| crystal | space group | system | theory | mean outward shift of the defect site's first shell of neighbours [Å] | largest shift of a host atom [Å] |
|---|---|---|---|---|---|
| rhombohedral magnesium lead sulfide MgPb$_{3}$S$_{4}$ | R-3m, rhombohedral | neutral vacancy on the S sublattice (VS) (next to 6 Pb), supercell size: 32 atoms | r2SCAN meta-GGA | -0.089 | 0.095 |
| orthorhombic potassium lanthanum titanium oxide KLaTi$_{2}$O$_{6}$ | Imm2, orthorhombic | neutral vacancy on the La sublattice (VLa), supercell size: 40 atoms | r2SCAN meta-GGA | 0.147 | 0.476 |
| monoclinic La$_{2}$Sn$_{5}$ intermetallic | P2/m, monoclinic | neutral vacancy on the Sn sublattice (VSn) (site 2 of 6), supercell size: 28 atoms | r2SCAN meta-GGA | -0.054 | 0.221 |
| Ti2Ga | I4/mmm | neutral Ti-on-Ga antisite, 27-atom cell | r2SCAN meta-GGA | 0.032 | 0.207 |
| trigonal RaAs$_{2}$O$_{6}$ | P-31m, trigonal | neutral vacancy on the As sublattice (VAs), supercell size: 27 atoms | HSE06 hybrid DFT | 0.165 | 0.185 |
| trigonal Cd$_{3}$MgSe$_{2}$Te$_{2}$ | P3m1, trigonal | neutral vacancy on the Mg sublattice (VMg) (next to 3 Se and 1 Te), supercell size: 48 atoms | r2SCAN meta-GGA | 0.049 | 0.299 |
| tetragonal barium silver arsenide Ba$_{8}$AgAs$_{5}$ | I-4, tetragonal | neutral Ag-on-As antisite defect (AgAs) (site 2 of 2), supercell size: 28 atoms | r2SCAN meta-GGA | 0.106 | 0.231 |
| tetragonal thorium iron silicide ThFe$_{2}$Si$_{2}$ | I4/mmm, tetragonal | neutral Fe-on-Th antisite defect (FeTh), supercell size: 25 atoms | DFT (PBEsol) | -0.019 | 0.053 |
| tetragonal yttrium indium aluminum nitride YInAl$_{2}$N$_{4}$ | I-4, tetragonal | neutral vacancy on the Al sublattice (VAl) (site 1 of 2), supercell size: 40 atoms | HSE06 hybrid DFT | 0.283 | 0.323 |
| triclinic Al$_{6}$PAsSb$_{4}$ | P1, triclinic | neutral Sb-on-As antisite defect (SbAs), supercell size: 48 atoms | r2SCAN meta-GGA | 0.148 | 0.159 |
| MoCo2Al | Fm-3m | neutral Mo-on-Co antisite, 32-atom cell | DFT (PBEsol) | 0.047 | 0.069 |
| Ti4SnTe8 | I-4m2 | neutral Te-on-Ti antisite, 26-atom cell | r2SCAN meta-GGA | 0.228 | 0.861 |
| tetragonal WPt$_{6}$Ag intermetallic | P4/mmm, tetragonal | neutral vacancy on the W sublattice (VW), supercell size: 32 atoms | r2SCAN meta-GGA | -0.003 | 0.036 |
| hexagonal Ba$_{3}$Na$_{3}$AsSb$_{2}$ | P-62m, hexagonal | neutral vacancy on the Sb sublattice (VSb), supercell size: 27 atoms | r2SCAN meta-GGA | 0.054 | 0.069 |
| monoclinic magnesium cadmium tin oxide MgCdSn$_{4}$O$_{6}$ | Cm, monoclinic | neutral vacancy on the Sn sublattice (VSn) (site 4 of 4), supercell size: 36 atoms | r2SCAN+D3(BJ) | 0.279 | 0.950 |
| hexagonal ordered W$_{0.2}$Mo$_{0.8}$N | P-6m2, hexagonal | neutral vacancy on the Mo sublattice (VMo) (site 1 of 2), supercell size: 40 atoms | r2SCAN meta-GGA | 0.033 | 0.168 |